We ran HSE06 on ordered Mg0.6Zn0.4O in C2/m, monoclinic (under biaxial strain of +1.5% in the (010) plane, other dimensions fixed) (remark: without LO-TO splitting) and found that its highest phonon wavenumber at q = 0 (without LO–TO splitting) is 559 1/cm. When Mg2Pd2Ga in Immm is calculated with r²SCAN (remark: without LO-TO splitting), the highest phonon wavenumber at q = 0 (without LO–TO splitting) is 290 1/cm. We ran r²SCAN on Ca2Co3Ag in R-3m, rhombohedral (remark: without LO-TO splitting) and found that its highest phonon wavenumber at q = 0 (without LO–TO splitting) is 231 1/cm. We ran PBEsol on Ti2Ni2GeSi in R3m, rhombohedral (remark: without LO-TO splitting) and found that its highest phonon wavenumber at q = 0 (without LO–TO splitting) is 347 1/cm. We ran PBEsol on CdSiF6 in R-3, rhombohedral (remark: without LO-TO splitting) and found that its highest phonon wavenumber at q = 0 (without LO–TO splitting) is 688 1/cm. We ran PBEsol on ZnIn2SnN4 in I-4, tetragonal (shear strain of +6.75% between the [100] and [001] directions) (remark: doubtful: differences from other cells or methods may come from unequal k-meshes, smearings or other settings; without LO-TO splitting) and found that its highest phonon wavenumber at q = 0 (without LO–TO splitting) is 609 1/cm. When InCu2Sn4 in R-3m is calculated with PBEsol (remark: without LO-TO splitting), the highest phonon wavenumber at q = 0 (without LO–TO splitting) is 153 1/cm. We ran PET-OMat-S (machine-learned potential) on PdAl4Si in P4/mmm (remark: without LO-TO splitting) and found that its highest phonon wavenumber at q = 0 (without LO–TO splitting) is 310 1/cm.